{"compound": "delta′-NbN", "space_group": "P6_3/mmc", "method": "WC", "density of states within about 0.2 eV of the Fermi energy [states/eV per atom]": 0.201, "avg. Fermi velocity vF [10⁵ m/s]": 4.722}
{"compound": "InTe", "space_group": "Fm-3m", "method": "WC", "density of states within about 0.2 eV of the Fermi energy [states/eV per atom]": 0.463, "avg. Fermi velocity vF [10⁵ m/s]": 9.969, "ħω_p (directional average) [eV]": 6.748, "⟨ρλ⟩ (orientational average) [10⁻¹⁶ Ω m²]": 11.84}
{"compound": "TiWC2", "space_group": "P-6m2", "method": "WC", "density of states within about 0.2 eV of the Fermi energy [states/eV per atom]": 0.521}
{"compound": "diamond cubic Sn", "system": "under biaxial strain of -2% in the (001) plane", "method": "DFT-PBEsol", "density of states within about 0.2 eV of the Fermi energy [states/eV per atom]": 0.064, "modulus of rigidity (Hill average) [GPa]": 22.32, "Hill-averaged Young's modulus [GPa]": 57.77, "E_strained − E_unstrained [meV atom⁻¹]": 6.097, "⟨σ∥⟩ (tension positive) [GPa]": -1.269, "VRH Poisson's ratio": 0.294, "lab value": "unstrained Sn (I41/amd): shear modulus = 18 GPa (cast); unstrained Sn (beta (white tin), I41/amd): Poisson's ratio = 0.33; unstrained Sn (β (tetragonal), I41/amd): Young's modulus = 44 GPa"}
{"compound": "CuAl2-type Ta2Ni", "space_group": "I4/mcm", "method": "DFT-PBE", "density of states within about 0.2 eV of the Fermi energy [states/eV per atom]": 1.000}
{"compound": "Na2Zn", "space_group": "I4/mcm", "system": "lattice parameters set to Na2Au values", "method": "DFT-PBEsol", "density of states within about 0.2 eV of the Fermi energy [states/eV per atom]": 0.400, "ħω_p (directional average) [eV]": 6.333, "Drude ħω_p (ab-plane component) [eV]": 5.111, "c-axis Drude plasma frequency [eV]": 8.250, "⟨ρλ⟩ (orientational average) [10⁻¹⁶ Ω m²]": 11.95, "in-plane ρλ product [10⁻¹⁶ Ω m²]": 16.41}
{"compound": "Zr2CN", "space_group": "P4/mmm", "method": "LDA (VWN)", "density of states within about 0.2 eV of the Fermi energy [states/eV per atom]": 0.252, "avg. Fermi velocity vF [10⁵ m/s]": 7.973}
{"compound": "ε-TiH2", "space_group": "I4/mmm", "method": "LDA (VWN)", "density of states within about 0.2 eV of the Fermi energy [states/eV per atom]": 0.388, "avg. Fermi velocity vF [10⁵ m/s]": 2.456, "ħω_p (directional average) [eV]": 3.166, "Drude ħω_p (ab-plane component) [eV]": 3.095, "c-axis Drude plasma frequency [eV]": 3.303, "⟨ρλ⟩ (orientational average) [10⁻¹⁶ Ω m²]": 14.83}
{"compound": "TiTaC2", "space_group": "P4/mmm", "method": "WC", "density of states within about 0.2 eV of the Fermi energy [states/eV per atom]": 0.295, "avg. Fermi velocity vF [10⁵ m/s]": 6.974}
{"compound": "TiCu", "space_group": "P4/mmm", "system": "on the lattice of TiAl", "method": "PW91", "density of states within about 0.2 eV of the Fermi energy [states/eV per atom]": 1.448, "avg. Fermi velocity vF [10⁵ m/s]": 3.375}
{"compound": "YRu2P2", "space_group": "I4/mmm", "system": "lattice parameters set to YRu2Ge2 values", "method": "WC", "density of states within about 0.2 eV of the Fermi energy [states/eV per atom]": 0.410}
{"compound": "TaW2", "space_group": "I4/mmm", "method": "DFT-PBEsol", "density of states within about 0.2 eV of the Fermi energy [states/eV per atom]": 0.387, "avg. Fermi velocity vF [10⁵ m/s]": 8.065, "modulus of rigidity (Hill average) [GPa]": 128.8, "Hill-averaged Young's modulus [GPa]": 335.9, "VRH Poisson's ratio": 0.303, "speed of sound (longitudinal, polycrystalline) [km s⁻¹]": 4.944}
{"compound": "WTaCSi", "space_group": "Pmm2", "method": "revTPSS", "density of states within about 0.2 eV of the Fermi energy [states/eV per atom]": 0.406, "avg. Fermi velocity vF [10⁵ m/s]": 4.022}
{"compound": "epsilon-HfH2", "space_group": "I4/mmm", "system": "+1.6% biaxial strain in the (001) plane, other dimensions held", "method": "DFT-PBE", "density of states within about 0.2 eV of the Fermi energy [states/eV per atom]": 0.162, "avg. Fermi velocity vF [10⁵ m/s]": 5.174}
{"compound": "NiB", "space_group": "Cmcm", "system": "at 6 GPa", "method": "LDA (VWN)", "density of states within about 0.2 eV of the Fermi energy [states/eV per atom]": 0.274, "avg. Fermi velocity vF [10⁵ m/s]": 4.891}
{"compound": "α-Ta2C", "space_group": "P-3m1", "system": "under uniaxial strain of +3% in the [0001] direction, other dimensions fixed", "method": "DFT-PBEsol", "density of states within about 0.2 eV of the Fermi energy [states/eV per atom]": 0.229, "⟨ρλ⟩ (orientational average) [10⁻¹⁶ Ω m²]": 24.93, "in-plane ρλ product [10⁻¹⁶ Ω m²]": 26.39, "ρλ along the c-axis [10⁻¹⁶ Ω m²]": 22.45, "E_strained − E_unstrained [meV atom⁻¹]": 18.73, "σ_uniaxial (tensile > 0) [GPa]": 14.03}